DFT results

crystal, symmetry, system, theory, calculated E_gap [eV], lab value
Ni₂Cu₃, C2/m, -1% biaxial strain in the (001) plane, revPBE, 0.00, -
TaHf₃N₄, R-3m, at 1.5 GPa, r2SCAN+D3(BJ), 0.00, -
BP, P6₃/mmc, -1% uniaxial strain along [1-100], rev-vdW-DF2, 0.00, "unstrained BP (adamantine, F-43m): band gap 2.0 eV (300 K)"
Pb₃ZrNb₂O₉, Pmm2, -, DFT (PBE), 0.00, -
Pb₃CdTe₄, P4/mmm, -, DFT-LDA, 0.00, -
Pb₂ZrTiO₆, Fm-3m, -, HSE06 hybrid DFT, 3.88, -
ordered Sb₂Se₁.₅Te₁.₅, C2/m, -, TPSS, 0.00, Sb2Se1.5Te1.5 (alloy): optical gap 0.09 eV (optical properties)
Fe₄Co₃Ni, Im-3m, -, r2SCAN+rVV10, 0.00, -
CoFePtNi, Pmmm, -, DFT (PBE), 0.00, -
WMoS₃Se, P3m1, -, GFN1-xTB (tight binding), 1.29, -
InSb₃Se₃Te₃, -, 2D slab, rVV10, 0.47, -
FeB-type TiSi, Pnma, "+2% uniaxial strain along [001], other dimensions held", LDA (VWN), 0.00, "unstrained TiSi (Pnma): band gap 0 eV (metallic, no gap)"